TaSiC2 [P3m1], V substituting for Si (site 3 of 3), 1 in 9 | PBE | DOS near EF (about ±0.4 eV) 0.314 states/eV per atom
monoclinic hafnium(IV) oxide, (001) face, t_film = 5.3 Å | r2SCAN | EA 2.6 eV [lab value: HfO2 (phase not stated): electron affinity 2.7 eV]
Sc5InN6 [Cmmm], neutral H interstitial, 24-atom cell | LAK | theoretical widest DOS gap near the Fermi level EF 0.756 eV | theoretical energy separation between the highest filled and lowest empty states 0.000 eV
yttrium orthoniobate [P21, No. 4] | MACE-MPA-0 (machine-learned potential) (remark: without LO-TO splitting) | highest optical phonon frequency at Γ 721 1/cm [lab value: YNbO4 (M fergusonite (monoclinic), C2/c): highest zone-centre phonon 832 cm⁻¹ (Raman-active modes only, Raman spectroscopy)]